formula	symmetry	system	theory	remark	average electron effective mass [m₀]	experimental value
TiO2	P42/nmc	-	PBEsol	-	0.70	TiO2 (anatase, I41/amd): electron mass 1 m_e (single crystal)
GaInO<sub>3</sub>	Cm	-1% [010] uniaxial strain	PBEsol	-	0.18	-
Mo<sub>3</sub>WS<sub>6</sub>Se<sub>2</sub>	Pm	+0.5% [010] uniaxial strain	PBE+D3(BJ)	doubtful	0.68	-
Al<sub>3</sub>Ga<sub>2</sub>In<sub>3</sub>P<sub>8</sub>	Cm	-	r2SCAN	doubtful	0.37	-
14H-carborundum	-	-1.5% (10-10) biaxial strain	GFN1-xTB (tight binding)	-	0.64	unstrained SiC (α, P63mc): electron mass 0.6 m_e (averaged effective mass)
TiSiO<sub>4</sub> (titanium orthosilicate)	F-43m	external pressure of 6 GPa	WC	-	3.28	-
Sn<sub>2</sub>PbBaO<sub>6</sub>	P4/mmm	-	PBEsol	-	0.22	-
CoGa2O4	Fd-3m	+1% uniaxial strain along [110]	PBE	-	0.33	-
PdLi<sub>2</sub>P<sub>2</sub>O<sub>7</sub>	Imma	+0.75% [100] uniaxial strain	PBE	-	3.48	-
HfAl<sub>2</sub>SrO<sub>6</sub>	Imm2	-0.8% (001) biaxial strain	PBE	-	1.19	-
SnTi<sub>2</sub>Ba<sub>3</sub>O<sub>9</sub>	P4/mmm	external pressure of 8 GPa	PBE	-	0.65	-
Sn2GeSiN4	Pmc21	-	PBE	-	0.29	-
WCu<sub>2</sub>S<sub>2</sub>Se<sub>2</sub>	-	nanosheet, biaxial strain ε<sub>∥</sub> = +1.6%	PW91	-	1.11	-
Mn2TiMoO7	Cm	-	mBJ	doubtful	1.88	-
R-phase BFO	-	-0.5% (0001) biaxial strain	PBE	doubtful	8.67	-
cubic K2SeBr6	Fm-3m	-	r2SCAN+rVV10	-	0.39	-
Ta<sub>2</sub>LuYO<sub>8</sub>	C2	+2.4% equibiaxial strain in (001), other strain components zero	mBJ	-	1.87	-
Al<sub>2</sub>ScF<sub>9</sub>	P4/mmm	-	PBEsol	-	1.26	-
In<sub>3</sub>AlP<sub>4</sub>	P-43m	+1% [110] uniaxial strain	optB88-vdW	-	0.10	-
TaSbO<sub>5</sub>	I4mm	external pressure of 20 GPa	optB86b-vdW	-	0.98	-
Zn<sub>3</sub>HgMgS<sub>5</sub>	R3m	-	LDA	-	0.15	-
CdPbS<sub>2</sub>O<sub>6</sub>	Pm	+1.5% (001) biaxial strain	revPBE	-	1.07	-
GeSiN<sub>2</sub>O	Cc	-	r2SCAN	-	0.42	-
HfAl<sub>2</sub>CaO<sub>6</sub>	R32	-	LDA	-	0.69	-